DFT results

crystal; space group; system; theory; γ_surf [J/m²]
LaOSr; No. 12; (1 0 0) slab, Sr-terminated, with Sr and 2 La beneath; r²SCAN+rVV10; 0.4
stillwellite-type barium borophosphate; -; (10-10) slab, terminated by a half layer of O, with a half layer of O and BaP beneath; DFT-r2SCAN; 0.6
CdI2-type VCl2; P-3m1; (0001) surface, ending in Cl over V; r²SCAN+U+rVV10; 0.1
Al4P6S18; No. 5; (2 0 1) slab, terminated by 2 S (out of 3 S), with P, 3 S, Al, S (out of 3 S) and P beneath; r²SCAN+rVV10; 0.4
CdCu2GeTe4; No. 121; (0 0 1) slab, terminated by a half layer of Cu, with 2 Te beneath; r²SCAN+rVV10; 0.5
aurous sulfide; No. 224; (1 0 0) slab, terminated by a half layer of Au, with S beneath; DFT-r2SCAN; 0.6
CuEuP; No. 194; (10-12) slab, CuP-terminated, with 2 Eu beneath; DFT-r2SCAN; 1.0
normal spinel magnesium orthotitanate; No. 227; (1 1 0) slab, terminated by a half layer of MgO2, with MgTiO2 beneath; DFT-r2SCAN; 1.9